| Formula | Symmetry | Method | Shear modulus [GPa] | Young's modulus [GPa] |
|---|---|---|---|---|
| titanium tantalum oxide Ti2Ta2O9 | C2/m | r2SCAN | 55.8 | 145 |
| LiRhO2 | Fd-3m | r2SCAN | 51 | 136 |
| CaIrAl4As2 | R-3m | r2SCAN | 55 | 135 |
| rubidium platinum sulfide Rb2Pt3S4 | Fmmm | r2SCAN | 10 | 28 |
| radium platinum hydride RaPtH3 | C2/c | r2SCAN+rVV10 | 12 | 33 |
| Mo-Zn-Ga compound Mo2ZnGa7 | R-3m | r2SCAN | 54 | 135 |
| cesium copper gold oxide Cs2CuAuO2 | P42/mnm | r2SCAN+U | 10 | 27 |
| Cu(IO3)2 | P21 | r2SCAN+U | 21 | 52 |
| cobalt tungsten nitride CoWN2 | P63/mmc | r2SCAN | 149 | 382 |
| Mo2CH | R-3m | r2SCAN | 168 | 426 |
| gallium tin vanadium oxide GaSnVO5 | P-1 | r2SCAN+U | 56 | 146 |
| AgNi4F12 | Pnnn | r2SCAN | 42 | 106 |
| Hf-Ta-Re compound Hf2TaRe3 | P4332 | r2SCAN | 87 | 234 |
| LaGaSnO5 | Pbam | r2SCAN | 68 | 178 |
| BeSO4 | I-4 | r2SCAN+rVV10 | 38 | 86 |
| LaRu4P12 | Im-3 | r2SCAN | 111 | 274 |